Task: estimate the PBEsol result for MnPtCo6 (P4/mmm) (+3.38% shear strain between [001] and [100]) (remark: not the ground state).
Answer: magnetic moment 1.44 μ_B/atom

Q: What does PBE+D3(BJ) give for WMoS2Se2 (P-3m1)?
A: The hole effective mass mh* harmonically averaged over directions is 1.032 m_0.

Q: What does PBEsol give for CsW3Cl9 (P-3) (-0.8% biaxial strain in the (0001) plane)?
A: The strain energy per atom is 0.317 meV atom⁻¹ and the average in-plane stress (tensile positive) is -0.160 GPa.

Task: estimate the PBEsol result for Ga4AlPAs4 (Cm).
Answer: shortest bond length from Al to its first coordination sphere 2.444 Å and maximum distance from Al to its first-shell neighbors 2.453 Å

Q: What does PBEsol give for Mg2TiGeO6 (R3)?
A: The C13 is 92.31 GPa, the C33 is 275.2 GPa, the C44 is 81.36 GPa, the Poisson's ratio νH in the Hill approximation is 0.281, the longitudinal acoustic velocity (polycrystalline average) is 8.198 km/s and the polycrystalline transverse sound velocity is 4.523 km/s.

Task: estimate the PBE result for MoNbCN (R3m).
Answer: volumetric mass density 8.191 g cm⁻³, average nearest-neighbor distance 2.145 Å, lattice constant a 3.134 Å, lattice constant c 15.37 Å and mean Mo-site bond distance (CN = 6) 2.240 Å

Task: estimate the PBE result for ZrGe3O8 (Cm).
Answer: theoretical minimum vertical band gap 2.158 eV

Q: What does r2SCAN+D3(BJ) give for GaAl3P3As (R3m) (+2.4% uniaxial strain along [0001], other dimensions held)?
A: The hole effective mass mh* harmonically averaged over directions is 0.323 m_0.

Task: estimate the rSCAN result for HfTaN2 (P-6m2) (at 6 GPa).
Answer: average volume per atom 10.8 Å³/atom

Q: What does mBJ give for GeHf5N8 (Pm)?
A: The hole effective mass mh* harmonically averaged over directions is 2.463 m_0.

Q: What does PBEsol give for NiAl (R-3m) (started as CuPt type)?
A: The electronic DOS in a window of about ±0.2 eV centered on the Fermi energy is 0.394 states/eV per atom and the mean carrier speed at the Fermi energy is 6.304 10⁵ m/s.

Q: What does LDA give for ordered GaP0.5As0.5 (F-43m)?
A: The formation enthalpy is -0.34 eV per atom.

Experimentally, Ni2Si (anti-PbCl2 type, low-temperature form, Pnma) has a formation enthalpy of -132 kJ/mol, or -0.455 eV/atom (298 K).
Task: estimate the LDA result for θ-Ni2Si (P63/mmc) (remark: doubtful: it includes the strain energy of another functional's geometry).
Answer: formation enthalpy -0.59 eV per atom

Task: estimate the LDA result for ordered Ga0.75Al0.25P (Amm2) (at 6 GPa).
Answer: theoretical band gap 1.33 eV

Task: estimate the HSE06@PBE result for Li2SrNb2O7 (Cmcm) (+0.75% biaxial strain in the (001) plane).
Answer: theoretical band gap 3.70 eV

Q: What does HSE06 give for Cd2SSe (P3m1) (+1.5% uniaxial strain along [0001], other dimensions held)?
A: The theoretical band gap is 1.73 eV.

Q: What does PET-MAD-S 1.6 (machine-learned potential) give for NbTiV2Si4 (Pmmm)?
A: The average volume per atom is 13.9 Å³/atom.

Q: What does Tersoff (force field) give for GeSi13 (Cm)?
A: The average volume per atom is 20.2 Å³/atom.

Task: estimate the CHGNet 0.3.0 (machine-learned potential) result for Pb2SnTiO6 (Pmm2) (+4.5% shear strain between [100] and [001]).
Answer: strain energy per atom 2.234 meV atom⁻¹ and shear component of the stress tensor 0.804 GPa

Q: What does PBEsol give for Hf3Nb5N8 (Fmm2) (+3% biaxial strain in the (001) plane)?
A: The lattice constant a is 6.192 Å, the lattice constant b is 11.31 Å, the lattice constant c is 10.23 Å, the volumetric mass density is 10.31 g cm⁻³, the average nearest-neighbor distance is 2.207 Å and the shortest bond length from N to its first coordination sphere is 2.189 Å.

Q: What does LDA give for Cs4TiSnCl12 (P4/mmm) (at 0.5 GPa) (remark: doubtful)?
A: The hole effective mass mh* harmonically averaged over directions is 1.405 m_0.

Task: estimate the PBE+U result for Sr2VGaO5 (Ima2).
Answer: maximum spin magnetic moment on a single atom 1.850 μ_B

When CdS (sphalerite, F-43m) at ambient pressure is measured, the band gap is 2.4 eV.
Task: estimate the GW (G0W0 from PBE) result for zinc-blende CdS (at 2 GPa).
Answer: theoretical band gap 2.01 eV

Task: estimate the revPBE result for MnCoNi6 (P4/mmm).
Answer: magnetic moment 1.15 μ_B/atom